DFT results

Task: estimate the OFR2 result for triclinic Zr6B2CS3 (space group P-1).
Answer: DOS within ~0.4 eV of EF 0.335 states/eV per atom

Task: estimate the DFT-r2SCAN result for a neutral oxygen monovacancy (next to 2 Fe) in trigonal Sr3Fe2GaO9 (space group P-3m1) (cell size N_atoms = 45).
Answer: DOS within ~0.4 eV of EF 0.117 states/eV per atom, spin polarization ratio near the Fermi energy 83.69 %, net μ_spin per cell 23 μ_B and largest atomic spin magnetic moment 3.165 μ_B

Task: estimate the BEEF-vdW result for an arsenic atom occupying a germanium lattice site in tetragonal Fe6AlGe (space group P4/mmm) (1 out of 4).
Answer: DOS within ~0.4 eV of EF 0.687 states/eV per atom, spin polarization ratio near the Fermi energy -46.78 %, net μ_spin per cell 54.03 μ_B and largest atomic spin magnetic moment 2.334 μ_B

Q: What does HSEsol give for a cadmium atom occupying a magnesium lattice site (4-fold site) in hexagonal Mg9Si5 (space group P63/m) (1 out of 18)?
A: The DOS within ~0.4 eV of EF is 0.048 states/eV per atom.

Q: What does DFT-HSE06 give for Ba3YFe2O9 (space group P-3m1)?
A: The DOS within ~0.4 eV of EF is 0.116 states/eV per atom, the spin polarization ratio near the Fermi energy is 98.67 % and the largest atomic spin magnetic moment is 3.346 μ_B.

Q: What does AM05 give for a gallium atom occupying a germanium lattice site in hexagonal Nb2BGe (space group P63/mmc) (1 out of 8)?
A: The DOS within ~0.4 eV of EF is 0.444 states/eV per atom.

Q: What does DFT-HSE06 give for an iron atom occupying a palladium lattice site in trigonal Pd2In3 (space group P-3m1) (1 out of 12) (remark: doubtful)?
A: The DOS within ~0.4 eV of EF is 0.252 states/eV per atom.

Q: What does r2SCAN+D3(BJ)-ATM give for a neutral carbon self-interstitial in hexagonal Zr4C3Si (space group P63/mmc) (cell size N_atoms = 64)?
A: The DOS within ~0.4 eV of EF is 0.221 states/eV per atom.